Simulation summary

CaTa6O12 in Imm2
functional: DFT (r2SCAN)
K0: 189 GPa

Mn2SiS4 olivine, gap: HSE06, wavelength: 193, period: 100, width: 30, height: 150
functional: an index that was given by hand
remark: with an index that was given by hand
wire-grid polarizer extinction ratio at 193 nm: 62.0 dB
WGP transmission T (λ = 193 nm): 28 %
n_film(193 nm): 2.22
extinction coefficient κ of the film at a wavelength of 193 nm: 1.17

ordered TiGe0.5Si1.5(101) slab in C2221
functional: DFT (r2SCAN)
γ_surf: 1.75 J/m²

Al2SnTe in I-42d
functional: HSE06+D3
computed smallest direct band-gap energy Eg,dir: 1.67 eV
computed energy gap including spin-orbit interaction: 1.41 eV
volumetric mass density: 4.30 g cm⁻³
energy relative to competing phases: 109 meV atom⁻¹

LiTaIr2 in Fm-3m
functional: DFT (r2SCAN)
K0: 243 GPa

NaCl-type barium polonide
functional: hybrid DFT (HSE06)
cell volume per atom: 46.4 Å3/atom

MgH2 in P-3m1
functional: r²SCAN+rVV10
magnetic moment: 0.00 μB per atom

Cu2AuTaTe4 in P-42m
functional: DFT (r2SCAN)
modulus of rigidity (G): 21 GPa
Young's modulus of elasticity: 52 GPa

Ge3Se2I2 in R-3m
functional: r²SCAN+rVV10
modulus of rigidity (G): 19 GPa
Young's modulus of elasticity: 48 GPa

YIn2 in I41/amd
functional: DFT (r2SCAN)
volumetric mass density: 6.94 g cm⁻³
energy relative to competing phases: 26 meV atom⁻¹
E_coh: 3.54 eV per atom
D(EF): 0.58 per eV per atom

HfFe4P12 in Im-3
functional: DFT (r2SCAN)
K0: 172 GPa

KSbO3 in R-3, (0001) surface
functional: r²SCAN+rVV10
ionization potential (IP): 4.18 eV

magnesium germanium diarsenide (MgGeAs2) in I-42d
functional: hybrid DFT (HSE06)
hole Fermi surface complexity factor (HSE06): 0.9
mh* in the lightest direction (HSE06): 0.21 m₀
maximum effective mass of holes over all directions with the HSE06 hybrid functional: 0.48 m₀
minimum vertical separation between the two highest valence bands near the VBM (HSE06): 0.13 eV
assured HSE06 complexity factor for holes: 0.9
assured m*_DOS,h (HSE06): 0.31 m₀

Li7AlGe2P6(1-10) slab in P1
functional: DFT (r2SCAN)
remark: may be polar
γ_surf: 0.60 J/m²

Cs4KGeAs3 in Pnma
functional: hybrid DFT (HSE06)
computed smallest direct band-gap energy Eg,dir: 1.33 eV
volumetric mass density: 4.12 g cm⁻³
energy relative to competing phases: 3 meV atom⁻¹

Ni3Ga2Ge in P-6m2, spin-orbit: if heavy
functional: phonons alone in r²SCAN, at 300 K
phonon contribution to the electrical resistivity at 300 K at the r2SCAN level, with any spin-orbit coupling (SOC) correction included: 9.67 uOhm cm
conduction-electron mean free path at 300 K calculated with r2SCAN plus any correction for spin-orbit interaction: 12.0 nm